Simulation summary

formula; symmetry; functional; remark; bulk modulus [GPa]
HfSi; Cmcm; DFT (PBEsol); -; 163
RbCd2BO3Br2; R32; DFT (PBEsol); -; 24
Sr2RuAuSi2; P-4m2; PET-MAD-S 1.6 (machine-learned potential); doubtful: it relaxed to a cell whose proportions differ from the given one's by over 8%; 32
TiAg3; P6_3/mmc; SevenNet-l3i5 (machine-learned potential); -; 104